First-principles data

| compound | space group | method | result |
|---|---|---|---|
| CaLaAuZn | F-43m | r²SCAN | elastic constant (C11) 84.4 GPa; elastic constant (C12) 42.2 GPa; elastic constant (C44) 24.4 GPa |
| Ta10Ge6B | P-31m | r²SCAN | elastic constant (C11) 399 GPa; elastic constant (C12) 147 GPa; elastic constant (C13) 114 GPa; elastic constant (C33) 408 GPa; elastic constant (C44) 102 GPa; elastic constant (C15) 14.8 GPa |
| LaMg10Zn2 | Fmmm | r²SCAN | elastic constant (C44) 46.5 GPa; elastic constant (C55) 30.9 GPa; elastic constant (C66) 35.3 GPa |
| Y2OSe2 | Ibam | r²SCAN | elastic constant (C11) 109 GPa; elastic constant (C12) 77.9 GPa; elastic constant (C13) 52.1 GPa; elastic constant (C22) 180 GPa; elastic constant (C23) 47.1 GPa; elastic constant (C33) 152 GPa |
| Co4InO8 | C2/m | r²SCAN+U | elastic constant (C44) 43.2 GPa; elastic constant (C55) 53.0 GPa; elastic constant (C66) 113 GPa; elastic constant (C15) 13.0 GPa; elastic constant (C25) -10.6 GPa; elastic constant (C35) 3.6 GPa |
| Mg2(AsO4)F | Cc | r²SCAN | elastic constant (C46) 3.8 GPa |
| Y3Co3Si7 | Amm2 | r²SCAN | elastic constant (C44) 64.4 GPa; elastic constant (C55) 57.2 GPa; elastic constant (C66) 63.1 GPa |
| SrAuP | P-6m2 | r²SCAN | elastic constant (C11) 154 GPa; elastic constant (C12) 56.2 GPa; elastic constant (C13) 36.1 GPa; elastic constant (C33) 95.2 GPa; elastic constant (C44) 33.0 GPa |
| C4H8CoO7 | P-1 | r²SCAN+U+rVV10 | elastic constant (C11) 43.6 GPa; elastic constant (C12) 23.7 GPa; elastic constant (C13) 22.7 GPa; elastic constant (C22) 56.2 GPa; elastic constant (C23) 36.6 GPa; elastic constant (C33) 102 GPa |
| Ba2CuIrO6 | I4/m | r²SCAN | elastic constant (C16) 3.2 GPa |
| C29H33BNO2P | P1 | r²SCAN+rVV10 | elastic constant (C44) 4.3 GPa; elastic constant (C55) 6.1 GPa; elastic constant (C66) 5.2 GPa; elastic constant (C14) -0.6 GPa; elastic constant (C15) 1.0 GPa; elastic constant (C16) -0.3 GPa |
| Sr3Ga4Sn2 | C2/m | r²SCAN | elastic constant (C44) 35.3 GPa; elastic constant (C55) 37.5 GPa; elastic constant (C66) 37.8 GPa; elastic constant (C15) -6.4 GPa; elastic constant (C25) -7.4 GPa; elastic constant (C35) -14.9 GPa |